Computed values

We ran WC on the La-Zn-In-Ga compound La2Zn4InGa (Pmm2, No. 25) (remark: doubtful: it includes the strain energy of another functional's geometry) and found that its alloy formation enthalpy from the Pmma parent compounds LaZn2In and LaZn2Ga is 11.61 meV/atom.